| formula | system | theory | remark | quadrupole coupling C_Q of ²H [MHz] | field-gradient asymmetry η |
|---|---|---|---|---|---|
| InGaZnO₄ (amorphous) | H atom (of a hydroxyl; nearest O at 0.987 and 1.77 Å; its O has Ga at 1.89 Å (which has 4 O), In at 2.25 Å (6 O)) at interstitial H (charge -1; as a hydroxyl; nearest metals Ga at 2.5 Å, Ga at 2.7 Å, In at 2.8 Å, Ga at 3.2 Å and Zn at 3.2 Å) | LAK on r²SCAN geometries | such values missed their lab check, which had only other elements; a learned potential made the glass; it may ionize in a larger cell; metals trap two of the electrons, and in HSE06 such forms are almost never as stable as charge +1; includes a lasting rearrangement of the glass | 0.227 | 0.06 |